Formula & Space group & System & Theory & Remark & Result \\
\hline
InAu$_{4}$Sb$_{3}$ & #65 & - & BEEF-vdW & - & density of states N(E) averaged over approximately E$_{F}$ ± 0.2 eV 0.506 states/eV per atom \\
InZr$_{2}$Te$_{4}$ & #10 & - & WC & - & density of states N(E) averaged over approximately E$_{F}$ ± 0.2 eV 0.461 states/eV per atom \\
Ga$_{2}$Cu$_{2}$Ba & #129 & - & r2SCAN & - & density of states N(E) averaged over approximately E$_{F}$ ± 0.2 eV 0.458 states/eV per atom \\
CoAg$_{4}$ & #72 & uniaxial [100] strain of +1.5% & PBEsol & - & density of states N(E) averaged over approximately E$_{F}$ ± 0.2 eV 0.714 states/eV per atom; DOS spin polarization near E$_{F}$ -59.31 %; maximum site-projected spin moment 1.649 μB; ΔE vs. the undeformed cell 0.539 meV/atom; longitudinal stress in uniaxial tension (+) or compression (−) 0.704 GPa \\
Pt3Ni4Cu & I4/mmm & at 15 GPa & PBEsol+SOC & doubtful & density of states N(E) averaged over approximately E$_{F}$ ± 0.2 eV 1.598 states/eV per atom; maximum site-projected spin moment 0.161 μB; maximum absolute m$_{orb}$ over all atomic sites 0.028 μB \\
GaInSe$_{3}$ & #160 & - & rev-vdW-DF2 & - & density of states N(E) averaged over approximately E$_{F}$ ± 0.2 eV 0.202 states/eV per atom \\
BS & #186 & - & LDA & - & density of states N(E) averaged over approximately E$_{F}$ ± 0.2 eV 0.322 states/eV per atom; total energy with respect to the R$\bar{3}$m structure 807.5 meV/atom \\
PtPd$_{2}$CoTe$_{6}$ & #148 & - & MGGAC & - & density of states N(E) averaged over approximately E$_{F}$ ± 0.2 eV 0.440 states/eV per atom \\
In$_{4}$BP$_{5}$ & #160 & - & r²SCAN+SOC & - & density of states N(E) averaged over approximately E$_{F}$ ± 0.2 eV 0.026 states/eV per atom \\
Cs2RbAgF6 & Fm-3m & - & LDA & doubtful: the average over energy may be far from the value at the Fermi level itself, and can even change the other way & density of states N(E) averaged over approximately E$_{F}$ ± 0.2 eV 0.874 states/eV per atom \\
Mn$_{2}$BaPAs & #107 & - & PBEsol & - & density of states N(E) averaged over approximately E$_{F}$ ± 0.2 eV 0.638 states/eV per atom; DOS spin polarization near E$_{F}$ -28.04 %; maximum site-projected spin moment 1.604 μB; MAE (positive for easy axis) 0.123 meV/atom; E$_{MCA}$/V (easy axis positive) 1.059 MJ/m³; element-resolved orbital moment for the most magnetic element 0.030 μB \\
C49 ZrSi$_{2}$ & - & at p = 5 GPa & mTASK & - & density of states N(E) averaged over approximately E$_{F}$ ± 0.2 eV 0.176 states/eV per atom \\